HSEsol predicts that C_N (site 3 of 4) in AlGa4InN6 (Cm, #8) (1 in 18) has a calculated maximum gap around the Fermi energy of 1.603 eV, a calculated E_LUMO − E_HOMO of 0.000 eV, a total magnetic moment per cell of 1 Bohr magnetons and a largest local spin magnetic moment μ_spin of 0.315 Bohr magnetons. DFT (PBE) gives Ti3GeO8 (Cm) a calculated maximum gap around the Fermi energy of 2.341 eV and a calculated E_LUMO − E_HOMO of 2.341 eV. DFT-LDA predicts that GaIn2YO6 (R3, #146) has a calculated maximum gap around the Fermi energy of 1.832 eV and a calculated E_LUMO − E_HOMO of 1.832 eV. DFT (PBE) gives a neutral In vacancy in Sc2InAlN4 (Pmmm) (32-atom cell) a calculated maximum gap around the Fermi energy of 0.812 eV and a calculated E_LUMO − E_HOMO of 0.000 eV. DFT (PBEsol) predicts that GeSi7 (Amm2) has a calculated maximum gap around the Fermi energy of 0.390 eV and a calculated E_LUMO − E_HOMO of 0.390 eV. PBE0@PBE gives Ge2SiN4 (P2_1/m, #11) a calculated maximum gap around the Fermi energy of 5.223 eV and a calculated E_LUMO − E_HOMO of 5.223 eV. HSE06 hybrid DFT predicts that Sn_Al (site 1 of 2) in Al2InAs3 (P3m1, #156) (under -1% of biaxial strain in the (0001) plane ({111} on the underlying cubic axes), 1 in 8) has a calculated maximum gap around the Fermi energy of 0.907 eV and a calculated E_LUMO − E_HOMO of 0.000 eV. rev-vdW-DF2 gives Zn3GeO4 (R3m, #160) (remark: doubtful: the cell's symmetry or starting geometry may have kept it from a lower structure) a calculated maximum gap around the Fermi energy of 0.202 eV and a calculated E_LUMO − E_HOMO of 0.202 eV.